First-principles data

[r2SCAN+rVV10] NiAuBi4 (space group C2/c): Im ε_inter at ħω = 3 eV = 19, Im ε_inter at ħω = 5 eV = 6.6